DFT results

hexagonal Ni3Pt2Y [P6/mmm, no. 191] was studied in DFT (r2SCAN), where its density of states N(E) averaged over approximately EF ± 0.4 eV equals 0.786 states/eV per atom.